Calculated properties

MoOCl4 adsorbed on a full inhibitor layer of acetic acid (bound by AcOH + OH* → C2H3O2* + H2O; 3.4 per nm²) on amorphous SiO2 with 4.1 OH/nm² (1.45 nm² supercell, gas pressure 10 Pa) was studied in transition-state theory on HSE06-D3(BJ)//r²SCAN+rVV10 (remark: not checked against measurements; one patch of a glass that a learned potential made; the slab has a lower form; with estimated vibrations), where its log10 of the equilibrium fractional coverage of the molecular (non-dissociated) precursor state at 400 °C, ignoring its reactions equals -5.8.